DFT results

* MgSc5CuNi5 intermetallic (Cm, No. 8): GGA-PBEsol density of states within about 0.4 eV of the Fermi level 0.647 states/eV per atom, energy of mixing from MgSc5Cu6 and MgSc5Ni6 in the Immm structure 0.235 meV/atom
* LaNi3GaB (lanthanum nickel gallium boride) (P-31m, No. 162), neutral missing gallium atom, supercell of 36 atoms: HSE density of states within about 0.4 eV of the Fermi level 0.420 states/eV per atom
* CaTi2O4 (calcium titanium oxide) (Cmcm, No. 63), oxygen-site phosphorus (next to 2 Ca and 3 Ti), sublattice concentration 1/24: r²SCAN density of states within about 0.4 eV of the Fermi level 0.421 states/eV per atom
* Sc5Si3 (scandium silicide) (P63/mcm, No. 193), scandium-site bismuth (15-fold site), sublattice concentration 1/20: mTASK density of states within about 0.4 eV of the Fermi level 0.485 states/eV per atom
* Ca2Pt3AlGe4 (P-4m2): r2SCAN-L density of states within about 0.4 eV of the Fermi level 0.409 states/eV per atom
* Zr5Sn3Si (zirconium tin silicide) (P63/mcm, No. 193), silicon-site arsenic, sublattice concentration 1/4: GGA-PBEsol density of states within about 0.4 eV of the Fermi level 0.564 states/eV per atom
* Ba3Rh2O7 (barium rhodium oxide) (I4/mmm, No. 139): GGA-PBEsol density of states within about 0.4 eV of the Fermi level 0.699 states/eV per atom, spin polarisation near the Fermi level -16.37 %, largest spin moment on one atom 0.451 μB
* ZrTiSe4 (zirconium titanium selenide) (P2/m, No. 10), selenium-site bismuth (next to 2 Ti and 1 Zr), sublattice concentration 1/16: HISS density of states within about 0.4 eV of the Fermi level 0.200 states/eV per atom
* MnRh (Pm-3m), Ni substituting for Rh, 1 in 16: r²SCAN density of states within about 0.4 eV of the Fermi level 0.742 states/eV per atom, spin polarisation near the Fermi level 61.99 %, net spin moment of the cell 67.41 μB, largest spin moment on one atom 3.784 μB
* MnCoPd3Ni3 intermetallic (P4mm, No. 99), nickel-site zinc (next to 2 Co, 2 Mn, 6 Ni and 2 Pd), sublattice concentration 1/12: GGA-PBEsol density of states within about 0.4 eV of the Fermi level 1.136 states/eV per atom, spin polarisation near the Fermi level -46.14 %, net spin moment of the cell 32.1 μB, largest spin moment on one atom 3.491 μB
* Sr2Pt4CuAl3 intermetallic (P-4m2, No. 115), copper-site nickel, sublattice concentration 1/4: BLYP density of states within about 0.4 eV of the Fermi level 0.481 states/eV per atom
* YZr2Ga9 (P4/mmm), neutral Zr vacancy, 24-atom cell: HSE (remark: doubtful) density of states within about 0.4 eV of the Fermi level 0.310 states/eV per atom